Calculated properties

AuMnBr4 in P-1 by HSE06 hybrid DFT => theoretical minimum direct band gap 1.07 eV
K2AuH in Cmcm by r2SCAN+rVV10 => electric field gradient (EFG) V_zz at gold nuclei 19.4 ×10²¹ V/m², asymmetry parameter η of the Au EFG tensor 0.09, magnitude of e²qQ/h at the Au site 257 MHz, max. NQR freq. (Au) 128 MHz
InPt2AcLi in I-4m2 by r2SCAN meta-GGA => electric field gradient (EFG) V_zz at platinum nuclei -32.3 ×10²¹ V/m², asymmetry parameter η of the Pt EFG tensor 0.80
α-quartz SiO2, complex of F incorporated on the O sublattice and N incorporated on the O sublattice (F_O–N_O) by HSE06 hybrid DFT (remark: F_O–N_O(+1) is lower with its parts further apart) => net magnetic moment of the defect with charge +1 1 Bohr magnetons
Sr4BiAsO in I4mm by HSE06 + SOC => σ/τ (undoped, 600 K) 2.8e-05 ×10¹⁸ per Ω m s, σ/τ (undoped, 900 K) 0.0025 ×10¹⁸ per Ω m s
BiCuF6 in Fm-3m by r2SCAN+U => 6s orbital population per Bi atom (occupied states) 1.8, bismuth 6s band centre (filled states only, valence band top at zero) -7.30 eV, 6p orbital population per Bi atom (occupied states) 0.8, bismuth 6p band centre (filled states only, valence band top at zero) -4.63 eV, 3d orbital population per Cu atom (occupied states) 8.7, copper 3d band centre (filled states only, valence band top at zero) -5.29 eV
Fe3Tl2S4 in Ibam by r2SCAN shifted to the HSE06 gap => static refractive index n(0) 2.85, electronic dielectric constant 8.12, 589 nm refractive index 3.21, long-wavelength birefringence 0.224, double refraction for 589 nm light 0.503, E_onset (direct absorption, α = 1/μm) 1.78 eV
rhombohedral AlLaO3, complex of Mg incorporated on the Al sublattice and Sr incorporated on the La sublattice (Mg_Al–Sr_La) by HSE06 hybrid DFT (remark: the host may rearrange around Mg_Al–Sr_La(+2); a level of Mg_Al–Sr_La may be missing) => binding energy for Fermi level at the valence band maximum (positive if bound) 0.33 eV
In4AuPd15 in P4/mmm by r2SCAN meta-GGA => electric field gradient (EFG) V_zz at gold nuclei 1.11 ×10²¹ V/m², asymmetry parameter η of the Au EFG tensor 0.00, magnitude of e²qQ/h at the Au site 14.7 MHz, max. NQR freq. (Au) 7.36 MHz
IrRhNiNb in Pmmm by r2SCAN meta-GGA => magnitude of e²qQ/h at the Ir site 227 MHz, max. NQR freq. (Ir) 119 MHz
Zr4O5N2 in I4cm by r2SCAN meta-GGA => polaron-renormalised hole mass 3.8 m_0
GaIrCoHf in F-43m, 193Ir Mössbauer parameters by r2SCAN meta-GGA => quadrupolar splitting for Ir -0.13 mm/s, electric field gradient (EFG) V_zz at iridium nuclei -0.82 ×10²¹ V/m², asymmetry parameter η of the Ir EFG tensor 0.00
HfTiFe2Ir2Al2 in P-4m2 by r2SCAN meta-GGA => electric field gradient (EFG) V_zz at hafnium nuclei -0.121 ×10²¹ V/m², magnitude of e²qQ/h at the Hf site 9.90 MHz, max. NQR freq. (Hf) 2.12 MHz
ZnPdLa6 in I4/mmm by r2SCAN meta-GGA => electric field gradient (EFG) V_zz at palladium nuclei -1.85 ×10²¹ V/m², asymmetry parameter η of the Pd EFG tensor 0.00, magnitude of e²qQ/h at the Pd site 29.5 MHz, max. NQR freq. (Pd) 8.84 MHz, electric field gradient (EFG) V_zz at zinc nuclei -2.75 ×10²¹ V/m², magnitude of e²qQ/h at the Zn site 8.11 MHz
Pt2PdMn in I4/mmm by r2SCAN + SOC => magnetic anisotropy constant K 9.30 MJ/m³, magnetic anisotropy energy (MAE) 3.5 meV per magnetic atom
ThIBr in P3m1 by r2SCAN+rVV10 => magnetization M 0.00 μB/atom